r²SCAN run on Hf5N5SO [Cm] finished: density of states within about 0.4 eV of the Fermi level = 0.100 states/eV per atom, energy of mixing from Hf5N5O2 and Hf5N5S2 in the C2/m structure = 46.11 meV/atom
GGA-PBEsol run on Hf4Ti4C5 [C2/m] finished: density of states within about 0.4 eV of the Fermi level = 0.466 states/eV per atom, energy of mixing from Hf8C5 and Ti8C5 in the R-3m structure = 34.44 meV/atom
GGA-PBEsol run on spinel-type Fe2AlO4 finished: density of states within about 0.4 eV of the Fermi level = 0.456 states/eV per atom, spin polarisation near the Fermi level = -65.21 %, largest spin moment on one atom = 3.822 μB
GGA-PBE run on CuAl2-type Ta2Ni [I4/mcm] finished: density of states within about 0.4 eV of the Fermi level = 0.934 states/eV per atom
r²SCAN run on Ga2AsBi [R3m] finished: density of states within about 0.4 eV of the Fermi level = 0.070 states/eV per atom
GGA-PBEsol run on PdTeSe [P3m1] finished: density of states within about 0.4 eV of the Fermi level = 0.419 states/eV per atom
r²SCAN+D3(BJ) run on NbW3S3Se4Te [Cm] finished: density of states within about 0.4 eV of the Fermi level = 0.312 states/eV per atom, energy of mixing from W4S3Se4Te and Nb4S3Se4Te in the Cm structure = 1.784 meV/atom
GGA-PBEsol run on ThGeTe [I4/mmm], substitutional P on the Te site (P(Te)), substituted fraction x = 1/10 finished: density of states within about 0.4 eV of the Fermi level = 0.291 states/eV per atom